Cmcm TiSi2(010) on Cmc21 Si2N2O(110); r²SCAN+rVV10 with HSE06 band edges (remark: this method failed a lab check: a barrier's change between two metals on one substrate); electron barrier 3.32 eV; hole barrier 3.33 eV
V3B2 (100) contact on BaSe (100); r²SCAN+rVV10 with HSE06 band edges (remark: this method failed a lab check: a barrier's change between two metals on one substrate); electron barrier 0.25 eV; hole barrier 2.42 eV
TmIn3 (110) contact on perovskite CaSnO3 (100); r²SCAN+rVV10 with HSE06 band edges (remark: this method failed a lab check: a barrier's change between two metals on one substrate; 4f levels left out); electron barrier 0.08 eV; hole barrier 4.13 eV
MgAu (100) contact on Ca2Ta2O7 (100); r²SCAN+rVV10 with HSE06 band edges (remark: this method failed a lab check: a barrier's change between two metals on one substrate); electron barrier 0.49 eV; hole barrier 3.22 eV